Simulation summary

Al2GaIn4P7 (R3m) (ε_[11-20] = +1.5%, uniaxial) was studied in DFT-PBE, where its volume equals 24.1 Å³ per atom.

Within GFN1-xTB (tight binding), C2Ge2NbSi3 (P3m1) is found to have a volume of 16.6 Å³ per atom.

Within PET-OMat-S+D3(BJ) (machine-learned potential), TiSi2O6 (C222) is found to have a volume of 15.8 Å³ per atom.

AgBr6K2W (Fm-3m) was studied in PET-MAD-S 1.6 (machine-learned potential), where its volume equals 31.1 Å³ per atom.

Within DFT-PBEsol, N3TiVW (Imm2) is found to have a volume of 9.3 Å³ per atom.

Within DFT-PBEsol, Co7Mn (P4/mmm) (ε_biax = -2.4% in the (001) plane) is found to have a volume of 10.2 Å³ per atom.

AlNbO7Sr3 (I4mm) was studied in DFT-PBEsol, where its volume equals 13.0 Å³ per atom.

bismuth arsenide (BiAs) (R3m) was studied in revPBE, where its volume equals 29.8 Å³ per atom.